First-principles data

crystal  symmetry  case  functional  remark  result
intermetallic IrAl  Pm-3m  freestanding 0.64-nm-thick (110)-oriented thin film, 3 atomic layers, with 7.9 Cl atoms/nm² adsorbed in an ordered layer on the top face, 300 K, current along [1-10]  PBEsol + non-self-consistent spin-orbit coupling on rescaled r²SCAN geometries  not checked against measurements; the adsorbed atoms are so close that they probably repel and overlap  width-normalized ballistic conductance 3.27 G₀/nm; specific ballistic conductance G_b/A 0.400 ×10¹⁵ S/m²; Sharvin conductance per unit area relative to the bulk value 1.30; σ/σ_bulk (same constant τ) 0.667; G_bal/G_bal,clean along the same crystal direction 0.639
amorphous SiO2 with 4.1 OH per nm²  -  Cl atom (in ClHf; bonded to Hf) of the adsorbed product of the step O-H* + (O)2HfCl2* → (O)3HfCl* + HCl (earlier: HfCl4 binds at O-H and loses Cl as HCl, then the grafted group loses Cl as HCl to another O-H), coverage 0.69 per nm²  HSE06 ΔSCF on r²SCAN+rVV10 geometries  its lab check passed, but had no case like this; one small patch, and a learned potential made the glass; the surface is metastable, as it has a lower form; the product may have lower forms  chlorine 2p3/2 ionisation energy referred to the adsorbate-free surface's vacuum level after calibration against a single measured line 205.31 eV
pristine m-HfO2(001)  -  ordered monolayer of the thiol C11H24S (R-SH → RS* + H*, R = undecyl, H* on a surface anion)  BEEF-vdW on rev-vdW-DF2 geometries  not checked against measurements; a small difference, which magnifies errors; at one density or more, includes a rearrangement of the surface  ΔE_rxn per additional molecule for a coverage change from 2.53 to 3.79 nm⁻² (exothermic if negative) -1.3 eV
amorphous Ga-Zn oxide (Ga:Zn = 1:5)  -  O atom (bonded to 4 Zn at 1.92 to 2.18 Å), defect-free, quenched sample 2  HSE06 on r²SCAN geometries  such values missed their lab check; a learned potential made the glass  oxygen-17 quadrupolar coupling C_Q -1.86 MHz